Calculated properties

| Formula | Symmetry | Method | Double refraction at 1064 nm (if that is longer than the direct-gap wavelength) | Refractive index n at 1064 nm (below the direct band gap) |
|---|---|---|---|---|
| BaLiSb | P6<sub>3</sub>/mmc, no. 194 | r2SCAN+rVV10 with independent particles and G0W0's gap, at 1064 nm | 0.175 | 2.92 |
| LaLi<sub>2</sub>NaAs<sub>2</sub> | P-3m1, no. 164 | r2SCAN with independent particles and G0W0's gap, at 1064 nm | 0.022 | 3.19 |
| ReNaP<sub>2</sub> | P6<sub>3</sub>/mmc, no. 194 | r2SCAN+rVV10 with independent particles and G0W0's gap, at 1064 nm | 1.090 | 3.91 |